polar orthorhombic (Pca21) HfO2 with Al on 6.25% of the cation sites and compensating vacancies on 1.56% of the O sites, (111) film at -1% biaxial strain, one quasi-random Hf30Al2O63 cell, uniform polarization reversal through the tetragonal structure
functional: r2SCAN+rVV10
remark: the tetragonal structure is distorted
volume per cation site (at the transition state): 33.21 Å³
calculated band gap (at the transition state): 4.3 eV

gas-phase dissociative electron attachment e⁻ + HfCp2(OH) → HfCp(OH)⁻ + Cp
functional: ωB97M-V//ωB97X-D3(BJ)
remark: not checked against measurements
thermochemical threshold energy at 0 K: 4.14 eV

hydroxylated monoclinic ZrO2(-111), with 4.5 bridging OH per nm², reaction O-H* + HfCp2Me2 → O-Hf(C5H5)2Me* + CH4 (HfCp2Me2 = bis(cyclopentadienyl)dimethylhafnium), 1.33 nm² cell, gas at 10 Pa
functional: transition-state theory on rev-vdW-DF2//r2SCAN+rVV10
remark: this method missed its lab check on sticking probabilities
log10 of the reverse rate constant in s⁻¹ (250 °C): -7.3
log10 of the reaction probability per collision (250 °C): -2.1

aqueous half-reaction [CoF4(H2O)2]⁻ + e⁻ ⇌ [CoF4]²⁻ + 2 H2O
functional: ωB97M-V/SMD//B3LYP-D4 with no outer waters and a literature proton hydration energy
remark: this method missed its lab check; the method's mean absolute error on like measurements is 0.49 V
standard reduction potential vs SHE: 1.38 V

the aqueous cleavage of the Zn-O bond of Zn(OH)(H2O)2-OIn(OH)2(H2O) (a cluster model of an oxide of In, Ga, Zn or Sn, such as IGZO or ITO) by oxalic acid, 3 further explicit waters, etchant at 1 mol/L, a path on which the metal first binds the new group
functional: LC-ωPBE-D3(BJ)/SMD//B3LYP-D4
remark: this method missed its lab check; the vibrations don't confirm a saddle; includes the metal's uptake of water; the metal may hold too few waters; forms with a further bridge, which can be much lower, were left out
Gibbs energy of the second transition state relative to the separated reactants (Zn-O forms, 25 °C): -65.7 kJ/mol

gaseous InMe3(NH3)⁻, doublet, in loosely held pieces, anion of: amminetrimethylindium
functional: ωB97X-D3(BJ)
remark: the ion is at best metastable
Hirshfeld charge on the In atom: 0.10 e
Hirshfeld spin population on the In atom: 0.74

gas-phase dissociative attachment (e + In(SH)2 → SH + In(SH)⁻)
functional: r2SCAN-D4//ωB97X-D3(BJ)
remark: not checked against measurements
thermochemical threshold energy at 0 K: 0.96 eV

Si(111), with one H on each top Si atom, etch step (*Si)GeH2F → *SiH + GeHF(g) (GeHF leaving), 1.15 nm² cell
functional: r2SCAN+rVV10
remark: other bonds change too; the saddle covers only a later part of the step
zero-point correction to the activation barrier: -0.05 eV

Al at the Σ5 (001) twist grain boundary in fcc Ir, one solute atom per 0.74 nm²
functional: RPBE
remark: the same calculation in r2SCAN missed its lab check
segregation energy from a substitutional site in bulk Ir (negative if bound) (most stable site): -0.21 eV

gas-phase dissociation Hf(NH2)3(NMe2) → Hf(NH2)3 + NMe2
functional: B2GP-PLYP-D3(BJ)//ωB97X-D3(BJ)
remark: not checked against measurements
bond dissociation energy at 0 K: 4.14 eV

bare Ru(10-10), reaction SiMe3(NMe2) → SiMe3* + NMe2* (SiMe3(NMe2) = (dimethylamino)trimethylsilane), 0.92 nm² cell, gas at 10 Pa
functional: transition-state theory on rev-vdW-DF2//r2SCAN+rVV10
remark: this method missed its lab check on sticking probabilities; its electronic state is in doubt; r2SCAN+rVV10's magnetism here may be an artefact; with estimated vibrations
log10 of the rate constant of the reaction from the adsorbed state in s⁻¹ (250 °C): 3.0

tetragonal (P42/nmc) ZrO2 with La on 3.12% of the cation sites, Al on 3.12% of the cation sites and compensating vacancies on 1.56% of the O sites, stress-free, one quasi-random Zr30LaAlO63 cell
functional: PBEsol
remark: not checked against measurements
mean optical permittivity: 5.48

gas-phase reaction Al(CH3CH(CH2)CH3)2F → Al(CH3CH(CH2)CH3)(CH3CHCH2)F + CH3
functional: a collision-limit estimate on r2SCAN-D4//PBE0-D3(BJ) with Lindemann falloff
remark: not checked against measurements
log10 of an upper bound on the rate constant in s⁻¹ (300 °C, in 100 Pa of N2): -7.0

an isolated pair of neutral Y and Rh atoms, lowest electronic state found, positive if the Rh end is positive
functional: scalar-relativistic r2SCAN
dipole moment (0.7 Å apart): -4.40 D
dipole moment (0.8 Å apart): -2.70 D
dipole moment (0.9 Å apart): -2.80 D
dipole moment (1 Å apart): -3.32 D
dipole moment (1.1 Å apart): -3.68 D
dipole moment (1.2 Å apart): -3.77 D

otherwise bare AlN(10-10), reaction NH2* → NH* + H* (decomposition of an adsorbed fragment; the group's H moves to a surface N atom that is three or more bonds from its site, and its N atom bonds to a surface Al atom that is two bonds from its site) at two bonded surface atoms (Al-NH2 and N-H), 1.23 nm² cell
functional: ωB97M-V//r2SCAN+rVV10
remark: r2SCAN+rVV10 missed its lab check on barriers
activation barrier (from an intermediate): 1.71 eV
reverse barrier: 0.99 eV

amorphous ternary oxide containing indium and zinc in a mole ratio of 1 to 3, O atom (bonded to 2 In and 2 Zn; 3.28 Å from the defect) at an O vacancy (charge 0; the missing O was bonded to 1 In and 3 Zn; nearest metals Zn at 1.6 Å, Zn at 1.8 Å, In at 1.9 Å, Zn at 3.1 Å and Zn at 3.2 Å)
functional: LAK on r2SCAN geometries
remark: such values missed their lab check; a learned potential made the glass; it may ionize in a larger cell
quadrupole coupling C_Q of ¹⁷O: 2.63 MHz

amorphous 4:2:3 indium-gallium-zinc oxide, O atom (bonded to 2 In and 2 Ga; 2.85 Å from the defect) at interstitial H (charge -1; as H on metal; nearest metals Zn at 1.6 Å, Zn at 2.0 Å, Ga at 2.5 Å, In at 3.2 Å and In at 3.2 Å)
functional: r²SCAN
remark: not checked against measurements; a learned potential made the glass; usually not the lowest form at this charge; without the cell's charged background, about 0.2 eV higher per unit of positive charge; with the core hole its sign may differ
initial-state O 1s binding-energy shift (relative to its element's mean in the defect-free film): 0.37 eV
initial-state O 1s binding-energy shift (relative to the same atom without the defect): 0.00 eV

amorphous 2:2:1 indium-gallium-zinc oxide, O atom (bonded to 3 Ga; 2.62 Å from the defect) at interstitial H (charge -1; as H on metal; nearest metals In at 2.0 Å, Ga at 2.1 Å, In at 2.2 Å, Ga at 2.6 Å and Ga at 3.0 Å)
functional: r²SCAN
remark: not checked against measurements; a learned potential made the glass; usually not the lowest form at this charge; without the cell's charged background, about 0.2 eV higher per unit of positive charge; with the core hole its sign may differ
initial-state O 1s binding-energy shift (relative to its element's mean in the defect-free film): 0.25 eV
initial-state O 1s binding-energy shift (relative to the same atom without the defect): -0.18 eV

amorphous In-Ga-Zn oxide (In:Ga:Zn = 4:1:1), O atom (bonded to 2 In and 1 Ga; 2.90 Å from the defect) at an O vacancy (charge +2; the missing O was bonded to 3 In and 1 Ga; nearest metals In at 2.2 Å, In at 2.4 Å, Ga at 2.6 Å, In at 2.8 Å and In at 3.8 Å)
functional: r²SCAN
remark: such values missed their lab check; a learned potential made the glass
quadrupole coupling C_Q of ¹⁷O: 4.06 MHz
field-gradient asymmetry η: 0.49

Al2O3 in non-crystalline form, one N2 molecule, at one cell's bottleneck, centred 0.73 Å from the nearest atom of the undisturbed glass, closest contact N to O 1.95 Å
functional: PBE0-D3(BJ) on r2SCAN+rVV10 geometries
remark: not checked against measurements; a learned potential made the glass; bonds of the glass change; for the intact gas, which may also react with the glass; the gas is partly an ion, which semilocal DFT favours; one of the path's saddles is unconfirmed, so the barrier may be too low; a lower path may be missing
barrier to permeation (highest point of the easiest path through the glass, relative to the free gas): 5.05 eV
barrier to diffusion (highest point of the easiest path through the glass, relative to the lowest site): 4.37 eV

otherwise bare anatase TiO2(101) slab carrying 0.9 adsorbed HCl per nm², reaction HCl(g) → HCl(surface, split or whole), 1.16 nm² cell
functional: r2SCAN+rVV10
remark: not checked against measurements
mean reaction energy (from zero up to this coverage): -1.08 eV

am-InGaZnO4, O atom (bonded to 1 In, 1 Ga and 1 Zn; 2.43 Å from the defect) at interstitial H (charge -1; as H on metal; nearest metals Ga at 1.6 Å, Zn at 1.8 Å, Ga at 2.9 Å, In at 3.0 Å and Ga at 3.2 Å)
functional: r²SCAN
remark: not checked against measurements; a learned potential made the glass; usually not the lowest form at this charge; without the cell's charged background, about 0.2 eV higher per unit of positive charge; with the core hole its sign may differ
initial-state O 1s binding-energy shift (relative to its element's mean in the defect-free film): -0.42 eV
initial-state O 1s binding-energy shift (relative to the same atom without the defect): -0.29 eV

silyl-transfer reaction ZrF4 + Si2H6 → Zr(SiH3)F3 + SiH3F in the gas phase
functional: ωB97X-D3(BJ)
Zr-Si distance (new bond in the first product): 2.72 Å
Zr-Si Mayer bond order (new bond in the first product): 0.92
Hirshfeld charge on the Zr in the first product: 0.88 e
Si-F distance (new bond in the second product): 1.61 Å
Si-F Mayer bond order (new bond in the second product): 1.06
Hirshfeld charge on the Si in the second product: 0.43 e

amorphous ternary oxide containing gallium and zinc in a mole ratio of 1 to 5, Zn atom (bonded to 4 O; 3.45 Å from the defect) at an O vacancy holding two H (charge 0; as two H on metals; the missing O was bonded to 4 Zn; nearest metals Zn at 1.7 Å, Zn at 1.8 Å, Zn at 2.8 Å, Zn at 2.9 Å and Zn at 3.7 Å)
functional: r²SCAN
remark: such values missed their lab check; a learned potential made the glass; the sign means little, as η is near 1
quadrupole coupling C_Q of ⁶⁷Zn: -6.7 MHz
field-gradient asymmetry η: 0.90